| Formula | Space group | System | Theory | Remark | Result |
|---|---|---|---|---|---|
| Y₂Nb₂C₃ | #12 | (110) facet, 9.7 Å film | hybrid DFT (HSE06) | doubtful: it includes the strain energy of another functional's geometry | surface energy 2.08 J/m² |
| V₃Mn₂Co | #123 | (110) facet, 4.0 Å film | DFT (r2SCAN) | doubtful | work function 4.49 eV |
| Al6N5P | R3 | - | hybrid DFT (HSE06) | - | onset of strong absorption (10 per μm) 5.140 eV; reflectance at 589 nm 14.56 %; refractive index at 589 nm 2.234; extinction coefficient at 589 nm 0.000; refractive index at 193 nm 2.710; extinction coefficient at 193 nm 0.763 |
| Sr₂YCu₃O₆ | - | film, in (101) orientation,, about 11 Å thick (on the ordered crystal's own axes), with Zn for the outermost Cu | DFT (r2SCAN) | doubtful | work function 3.27 eV |